First-principles data

Compound, Space group, Case, Theory, Result
ZnGaNO, Pmc21, -, DFT-r2SCAN, average volume per atom 12 Å³ per atom
K2AsPH2, "P1, #1", -, DFT-HSE06, computed band gap 2.5 eV
PdScY(001) surface, "Pnma, #62", 8.3 Å film, DFT-PBEsol, work function 2.9 eV
vanadium diboride, "P-3m1, #164", "tellurium substitutional on boron (Te_B), 1 in 36", DFT-r2SCAN, average DOS within approximately ±0.4 eV of the Fermi level 0.451 states/eV per atom